First-principles data

Q: What does DFT (r2SCAN) give for chromium dinitride (P-6m2) (remark: without LO-TO splitting)?
A: The highest zone-center phonon is 1158 cm-1.

Task: estimate the r²SCAN+D3(BJ) result for rutile GeO2 (P42/mnm) (remark: without LO-TO splitting).
Answer: highest zone-center phonon 864 cm-1
Measurements on it find a highest zone-centre phonon of 870 cm⁻¹ (rutile, single crystal, B2g, Raman).

Q: What does DFT-PBEsol give for B1 Ga3 P4 (P-4m2) (+2.25% biaxial strain in the (001) plane)?
A: The lowest optical phonon at the zone centre (negative if imaginary) is 88.90 cm⁻¹.

Q: What does OFR2 give for Cu1 Zn2 Zr3 (P4/mmm) (remark: doubtful: it includes the strain energy of another functional's geometry)?
A: The formation energy is -0.2 eV/atom.

Task: estimate the DFT (r2SCAN) result for Mo2 Pb1 Sn3 (Fmm2).
Answer: density 9.831 g/cm³, mean distance to the nearest neighbour 2.852 Å, lattice constant a 5.441 Å, lattice constant b 9.731 Å, lattice constant c 9.636 Å and mean distance from Sn to its 15 nearest neighbours 3.314 Å

Task: estimate the M08-HX result for Au1 N1 Sr2 (R3m).
Answer: computed smallest direct gap 3.628 eV

Task: estimate the DFT-PBEsol result for MgZnSe2 (P-4m2) (3 + 3 superlattice).
Answer: mean lattice thermal conductivity at 300 K 10.19 W/(m K), lattice thermal conductivity across the c axis at 300 K 11.60 W/(m K), lattice thermal conductivity along the c axis at 300 K 7.360 W/(m K) and mean lattice thermal conductivity at 300 K with a single isotope of each element 10.66 W/(m K)

Task: estimate the DFT-PBEsol result for Ag1 Ga1 Y2 (Amm2).
Answer: formation energy -0.5 eV/atom

Q: What does hybrid DFT (HSE06) give for magnesium tetraphosphide (P2<sub>1</sub>/c)?
A: The formation energy is -0.4 eV/atom.

Q: What does DFT (LDA) give for Cl3 La2 Y1 (C2/m) (remark: doubtful: it includes the strain energy of another functional's geometry)?
A: The energy of mixing from YCl and LaCl in the R-3m structure is -30.51 meV/atom.

Task: estimate the DFT-PBEsol result for Ni1 Ta1 (P4/mmm) (on the lattice of TaPd).
Answer: magnetic moment 0.0 μB/atom

Q: What does DFT (r2SCAN) give for InAsO4 (Cmcm) (on the lattice of InVO4)?
A: The mean distance to the nearest neighbour is 1.767 Å and the mean distance from the As site to its 4 nearest neighbours is 1.707 Å.

Q: What does TASK give for As1 S3 Zn1 (C2/m)?
A: The hole mass (harmonic mean over directions) is 0.722 m_e.

Q: What does HSEsol give for Ca1 Cu1 Si1 Y1 (F-43m)?
A: The volume is 21 Å³/atom.

Q: What does DFT (r2SCAN) give for Ga1 Pd2 Pt1 (Fmmm)?
A: The density of states within about 0.4 eV of the Fermi level is 0.538 states/eV per atom.

Q: What does DFT-PBEsol give for In2 La1 Pd1 (Fm-3m) (remark: doubtful: the cell and its end members may not have kept one structure)?
A: The energy of mixing from PdIn and LaIn in the Pm-3m structure is 56.77 meV/atom.

Q: What does SevenNet-0 (machine-learned potential) give for C1 Cd1 Zr2 (P6<sub>3</sub>/mmc)?
A: The lowest optical phonon at the zone centre (negative if imaginary) is 39.63 cm⁻¹.

Task: estimate the hybrid DFT (HSE06) result for ordered LiGaS<sub>1.5</sub>Se<sub>0.5</sub> (C2) (remark: without LO-TO splitting).
Answer: highest zone-center phonon 371 cm-1

Task: estimate the hybrid DFT (HSE06) result for InGa3As2Sb2 (Amm2) (at 6 GPa).
Answer: computed band gap 0.5 eV

Task: estimate the DFT (LDA) result for KNaAu2Te2 (P-3m1).
Answer: computed band gap 0.0 eV

Q: What does rev-vdW-DF2 give for chromium aluminum carbide (C2/m)?
A: The computed band gap is 0.0 eV.
Experiment gives Cr2AlC (MAX phase, P63/mmc) a band gap of 0 eV (a metal, no gap).

Task: estimate the DFT (LDA) result for Ba1 Br1 Ca1 P1 (R-3m).
Answer: hole mass (harmonic mean over directions) 3.883 m_e

Q: What does hybrid DFT (HSE06) give for Bi1 Ga2 Rh4 Sb1 Ta4 (I-4)?
A: The volume is 19 Å³/atom.

Q: What does PET-OMat-S (machine-learned potential) give for Pb1 Ru1 (Pm-3m)?
A: The volume is 19 Å³/atom.